DFT results

Nb3B5 [P-62m]; r2SCAN, from the optical spectrum; conduction-electron plasma energy 3.54 eV
SrTl3 [I4/mmm]; r2SCAN, from the optical spectrum; conduction-electron plasma energy 5.61 eV
KSrTa2O6 [P4/mmm]; r2SCAN, from the optical spectrum; conduction-electron plasma energy 3.86 eV
MgPdPt3In3 [R-3m], wavelength: 633, thickness: 10; PBEsol, from the optical spectrum; conduction-electron plasma energy 6.81 eV